* the aqueous cleavage of the Ge-Si bond of GeH2(SiH3)-SiH3 (a cluster model of SiGe) by HF, 4 further explicit waters, etchant at 1 mol/L, direct path with no adduct: LC-ωPBE-D3(BJ)/SMD//B3LYP-D4 (remark: this method missed its lab check) ΔGRC relative to isolated reactants (T = 25 °C) 28.6 kJ/mol, Gibbs free energy of the transition state (Ge–F formation, Ge–Si cleavage, 4 H transfers) relative to the separated reactants at 25 °C 180.2 kJ/mol, product-complex free energy at 25 °C, referenced to the free reactants 31.1 kJ/mol